Computed values

* LaAuAl (Pnma), (100) surface, ending in Au over Al: r2SCAN WF 4.0 eV
* anhydrite (CaSO₄), calcium vacancy: r²SCAN with HSE06 band edges (remark: further charges may be stable) transition level ε(1−/2−) measured from the VBM 2.62 eV, transition level ε(1−/2−) measured down from the CBM 5.48 eV
* SrCa(CO₃)₂ (Pmc2₁), strontium-on-calcium antisite defect, in the growth that favours it most: r²SCAN with HSE06 band edges (remark: further charges may be stable) defect formation energy with EF halfway between the VBM and CBM 0.18 eV
* PbTi3O7 (P21/m), self-trapped electron: r2SCAN trapping energy E_trap 0.26 eV, Ec − Et 0.68 eV, strain energy of the distorted lattice 0.42 eV